{"compound": "LiLuNiSn", "space_group": "No. 216", "system": "under biaxial strain of +1% in the (001) plane", "method": "hybrid DFT (HSE06)", "lowest optical-branch frequency at the BZ center (negative for an imaginary mode) [cm^-1]": 140.7}
{"compound": "RbMgInBr₆", "space_group": "No. 149", "system": "in the RbCdInBr₆ lattice", "method": "r2SCAN+D3(BJ)-ATM", "lowest optical-branch frequency at the BZ center (negative for an imaginary mode) [cm^-1]": 40.41, "average high-frequency dielectric constant": 2.926, "long-wavelength index of refraction (isotropic average)": 1.711, "refractive index difference ne − no": -0.119}
{"compound": "LuGaO₃", "space_group": "No. 155", "method": "r2SCAN+D3(BJ)-ATM", "lowest optical-branch frequency at the BZ center (negative for an imaginary mode) [cm^-1]": 125.3, "average high-frequency dielectric constant": 4.102, "long-wavelength index of refraction (isotropic average)": 2.025, "refractive index difference ne − no": -0.066}
{"compound": "MgSc₂SnO₆", "space_group": "No. 146", "method": "rigid-ion Morse (force field)", "lowest optical-branch frequency at the BZ center (negative for an imaginary mode) [cm^-1]": 205.0}
{"compound": "Ta₄Mo", "space_group": "No. 166", "system": "+2.25% axial strain in the [11-20] direction", "method": "DFT (r2SCAN)", "lowest optical-branch frequency at the BZ center (negative for an imaginary mode) [cm^-1]": 120.2}
{"compound": "Nb₈Ag", "space_group": "No. 139", "method": "DFT-PBEsol", "lowest optical-branch frequency at the BZ center (negative for an imaginary mode) [cm^-1]": 105.8}
{"compound": "BaNbP₂O₈", "space_group": "No. 12", "system": "under uniaxial strain of +2.25% in the [100] direction, other dimensions fixed", "method": "DFT-PBEsol", "lowest optical-branch frequency at the BZ center (negative for an imaginary mode) [cm^-1]": 49.09}
{"compound": "HfPbSi₂CGe₃", "space_group": "No. 8", "method": "MACE-MPA-0 (machine-learned potential)", "lowest optical-branch frequency at the BZ center (negative for an imaginary mode) [cm^-1]": 31.87}
{"compound": "Ga₄Al₃P₃Sb₄", "space_group": "No. 160", "system": "under +6.75% shear between [0001] and [1-100]", "method": "SevenNet-l3i5 (machine-learned potential)", "lowest optical-branch frequency at the BZ center (negative for an imaginary mode) [cm^-1]": 29.13}
{"compound": "V₄Ni", "space_group": "No. 12", "system": "in the V₄Rh lattice", "method": "hybrid DFT (HSE06)", "lowest optical-branch frequency at the BZ center (negative for an imaginary mode) [cm^-1]": 131.0}
{"compound": "In₇Sn₂", "space_group": "No. 162", "system": "under biaxial strain of +1.6% in the (11-20) plane", "method": "hybrid DFT (HSE06)", "lowest optical-branch frequency at the BZ center (negative for an imaginary mode) [cm^-1]": 27.64}
{"compound": "Ba3ZrSn2O9", "space_group": "P-3m1", "method": "DFT-PBEsol", "lowest optical-branch frequency at the BZ center (negative for an imaginary mode) [cm^-1]": 93.76, "average high-frequency dielectric constant": 4.715, "long-wavelength index of refraction (isotropic average)": 2.171, "refractive index difference ne − no": -0.004}
{"compound": "Sc2InGaO6", "space_group": "P-3m1", "system": "-3% uniaxial strain along [0001], other dimensions held", "method": "SG4", "lowest optical-branch frequency at the BZ center (negative for an imaginary mode) [cm^-1]": 71.78}
{"compound": "BaO", "space_group": "No. 194", "system": "4 GPa", "method": "DFT-PBEsol", "lowest optical-branch frequency at the BZ center (negative for an imaginary mode) [cm^-1]": 67.82}
{"compound": "beta-WB", "space_group": "No. 63", "system": "+2.4% axial strain in the [010] direction", "method": "hybrid DFT (HSE06)", "lowest optical-branch frequency at the BZ center (negative for an imaginary mode) [cm^-1]": 141.9}
{"compound": "Al₄BAs₃Sb₂", "space_group": "No. 160", "system": "2 GPa", "method": "DFT-PBEsol", "lowest optical-branch frequency at the BZ center (negative for an imaginary mode) [cm^-1]": 34.01}